First-principles data

Ta2Te3 (space group C2/m); DFT (r2SCAN); DOS(E_F)/(mean DOS on the emptier side) 1.04; mean DOS on the emptier side of the Fermi level 0.31 per eV per atom
La3YO6 (space group Pm); r2SCAN, averaged at 300 K; avg. m_h* 2.76 m_0